Simulation summary

Q: What does r2SCAN+rVV10 give for Re substituting for Mo in TiMo2TaS8 (P-6m2) (1 in 6)?
A: The energy of substitution is 1.4 eV.

Task: estimate the PBEsol result for a substitutional I impurity at the Cl site (ICl) (6-fold site) in Cs2ScCl5 (P4/mmm) (1/20 substitution).
Answer: energy of substitution 1.5 eV

Task: estimate the GAM result for a substitutional Ga impurity at the Ge site (GaGe) (site 1 of 2) in Ag4HgGe2S7 (Cc) (1/4 substitution) (remark: doubtful: it includes the strain energy of another functional's geometry).
Answer: energy of substitution 0.2 eV

Q: What does HSE06 give for a substitutional Pb impurity at the As site (PbAs) (site 3 of 3) in Ca2NbNi3As4 (C222) (1/12 substitution)?
A: The energy of substitution is 2.1 eV.

Q: What does HSE06 give for a substitutional Ti impurity at the Ta site (TiTa) (12-fold site) in Ta3B2 (P4/mbm) (1/18 substitution) (remark: doubtful: it includes the strain energy of another functional's geometry)?
A: The energy of substitution is 0.0 eV.

Q: What does r2SCAN-L give for Ag substituting for Ni (site 1 of 2) in Hf2TiPd2Ni2Sb4 (P1) (1 in 6) (remark: doubtful: it includes the strain energy of another functional's geometry)?
A: The energy of substitution is 1.5 eV.

Task: estimate the r2SCAN result for a substitutional Ag impurity at the Ti site (AgTi) in tetragonal SrTiO3 (1/8 substitution).
Answer: energy of substitution 11.8 eV

Q: What does r2SCAN give for V substituting for Mo in W4Mo (I4/m) (1 in 5)?
A: The energy of substitution is -0.5 eV.

Task: estimate the SevenNet-0 (machine-learned potential) result for I substituting for Se (site 2 of 4) in In5Ga3Se4S4 (P1) (1 in 8) (remark: doubtful: it includes the strain energy of another functional's geometry).
Answer: energy of substitution 0.3 eV

Task: estimate the r2SCAN result for a substitutional W impurity at the Ta site (WTa) in Zr3Ta2C5 (C2/m) (1/6 substitution).
Answer: energy of substitution 1.8 eV

Q: What does PET-MAD-S 1.6 (machine-learned potential) give for a substitutional Pb impurity at the Sb site (PbSb) (4-fold site) in Sr2Ag4BiSb3 (P-4m2) (1/12 substitution)?
A: The energy of substitution is 0.1 eV.

Q: What does PBEsol give for a substitutional Ag impurity at the Ir site (Ag(Ir)) (site 2 of 3) in V3Ir5 (Amm2) (1/20 substitution)?
A: The energy of substitution is 1.8 eV.